Crystal  System  Method  Remark  Al-F bond distance at the defect in the 64-site cell with one k-point [Å]
diamond-cubic germanium  complex of substitutional Al and a F interstitial, lattice fixed at experiment, defect charge 0, C1 symmetry slightly distorted from Cs  PBEsol  the cell may be too small  1.768